Computed values

compound	symmetry	theory	remark	result
Mo4Pr2O15	P-1, triclinic	r2SCAN	-	volume 15.6 Å³/atom
RbSbP2O8	P-3, trigonal	r2SCAN	-	quadrupole coupling size (Sb) 10.9 MHz; highest NQR line (Sb) 3.28 MHz; field gradient Vzz (P) -5.73 ×10²¹ V/m²; field gradient's asymmetry (P) 0.00
RaLi2P2	I4/mmm, tetragonal	r2SCAN	-	mean electron effective mass 0.46 m_e
Lu2(CN2)3	R32	r2SCAN	-	field gradient Vzz (N) 1.80 ×10²¹ V/m²; field gradient's asymmetry (N) 0.50; quadrupole coupling size (N) 0.889 MHz; highest NQR line (N) 0.777 MHz
Ho2NdLi3Se6	C2/m, monoclinic	HSE06	4f levels left out	calculated band gap 2.29 eV
C3H5ClN2O	P21/c, monoclinic	r2SCAN+rVV10	-	mean Bader basin volume (C) 10.0 Å³; mean Bader basin volume (H) 4.1 Å³; mean Bader basin volume (O) 15.0 Å³; mean Bader basin volume (N) 11.3 Å³; mean Bader basin volume (Cl) 33.1 Å³
Li2MgHfS4	I-4m2	r2SCAN	-	calculated least direct gap 1.25 eV; calculated band gap with spin-orbit coupling 1.21 eV
Zr4Ag3	I4/mmm	r2SCAN	-	wavelength (dip in reflectance) 600 nm; reflectance (dip in reflectance) 55 %